First-principles data

hydroxylated ($\bar{1}$11) face of monoclinic-phase HfO$_{2}$ bearing 2.3 terminal and 2.3 bridging OH groups per square nanometer, surface Hf atom (bonded to 6 O, and to N of the adsorbate; 1.7 Å below the adsorbate-free surface's top heavy atom) beside the adsorbed product of the step O-H* + O-Hf(NEtMe)3* → (O)2Hf(NEtMe)2* + HNEtMe (earlier: Hf(NEtMe)4 binds at O-H and loses NEtMe as HNEtMe), adsorbate coverage of 0.76 per nm²; r2SCAN on r2SCAN+rVV10 geometries (remark: the product may have lower forms); net Bader charge of the hafnium atom in the ground state: 2.64 e; Q$_{Bader}$ of Hf (final state, incl. core-hole charge): 2.75 e